crystal, case, functional, remark, result
"bare germanium (001) wafer surface, 2×1 reconstructed", "reaction H2O(g) → OH* + H* (dissociative adsorption; OH goes to the Ge atom and H to the Sn atom) at the two atoms of one dimer (bare Ge and bare Sn), 2.56 nm² cell", RPBE//r²SCAN+rVV10, r2SCAN+rVV10 missed its lab check on barriers, E_a from the adsorbed state 1.29 eV; relative energy of the transition state (zero = separated reactants) 1.08 eV; activation energy for the back reaction 1.32 eV
F_i in a-In-Ga-Zn-O (In:Ga:Zn = 1:1:2), "charge -1, as a fluoride ion, with F bonded to Ga at 1.91 Å, In at 2.22 Å", r²SCAN, a learned potential made the glass, "highest defect-mode frequency in the harmonic, fixed-host approximation 421 cm^-1; Bader charge of that F -0.78 e"